Ti4HF7 [P-43m] was studied in SevenNet-0 (machine-learned potential), where its maximum phonon frequency at Γ (simulation cell) equals 964.4 cm^-1 and its energy of mixing ΔE_mix (reference states: TiH₂ and TiF₂, both in space group Fm3̄m) equals 80.60 meV per atom.

Within PET-OMAD-S (machine-learned potential), Ca₃Cu₃Ga₆Sn₂Si [C2] is found to have a maximum phonon frequency at Γ (simulation cell) of 362.3 cm^-1.

CrWTiHf2N5 [Imm2] was studied in SevenNet-0 (machine-learned potential), where its maximum phonon frequency at Γ (simulation cell) equals 511.0 cm^-1.

lead mercury selenide (Pb₅HgSe₆) [C2/m] was studied in PET-MAD-S 1.6 (machine-learned potential), where its maximum phonon frequency at Γ (simulation cell) equals 141.6 cm^-1.

Within MACE-MPA-0 (machine-learned potential), Cs₂InCrI₂Cl₄ [I4/mmm] is found to have a maximum phonon frequency at Γ (simulation cell) of 260.4 cm^-1.

ordered Si₀.₅Ge₀.₅C₂N₄ [P4̄3m] was studied in GGA-PBEsol, where its maximum phonon frequency at Γ (simulation cell) equals 2453 cm^-1.

intermetallic Mg₆Tl₃InGa₆ [C2] was studied in MACE-MPA-0 (machine-learned potential), where its maximum phonon frequency at Γ (simulation cell) equals 232.8 cm^-1 and its energy of mixing ΔE_mix (reference states: Mg₃In₂Ga₃ and Mg₃Tl₂Ga₃, both in space group Immm) equals 2.470 meV per atom.

BaPbUCoO₆ [F4̄3m] was studied in CHGNet 0.3.0 (machine-learned potential), where its maximum phonon frequency at Γ (simulation cell) equals 693.1 cm^-1.

SrPb₂Te₂Se [C2] was studied in PET-OMat-S (machine-learned potential), where its maximum phonon frequency at Γ (simulation cell) equals 137.5 cm^-1 and its energy of mixing ΔE_mix (reference states: SrPb₂Te₃ and SrPb₂Se₃, both in space group Immm) equals 12.53 meV per atom.

Within PET-OMAD-S (machine-learned potential), ordered Zn₀.₂₅Hg₀.₇₅S₀.₅Te₀.₂₅Se₀.₂₅ [Imm2] is found to have a maximum phonon frequency at Γ (simulation cell) of 261.1 cm^-1.

Within SevenNet-l3i5+D3(BJ) (machine-learned potential), ordered CaAgTeI₀.₂₅Cl₀.₇₅ [Cm] is found to have a maximum phonon frequency at Γ (simulation cell) of 217.8 cm^-1.

scandium telluride (Sc₆Te₅) [C2/m] was studied in PET-OMat-S (machine-learned potential), where its maximum phonon frequency at Γ (simulation cell) equals 213.4 cm^-1.